crystal; space group; case; theory; formation enthalpy [eV atom⁻¹]
BaAgSb; P-62m; -; r2SCAN+rVV10; -0.78
KSiNH4F14; P1; -; r2SCAN; -1.91
AgSn2; I4/mcm; no spin; r2SCAN+rVV10; 0.11
trigonal CSb7; P-3m1, #164; -; r2SCAN+rVV10; 0.01
monoclinic NiO4Se2Ta2; C2/c, #15; -; r2SCAN+rVV10; -2.11
MgZrSe3; C2/m; -; r2SCAN+rVV10; -1.49
monoclinic Se5Sr2Y2; C2/m, #12; -; r2SCAN; -2.28
Ni2Pd2Pt; I4/mmm; -; r2SCAN; -0.06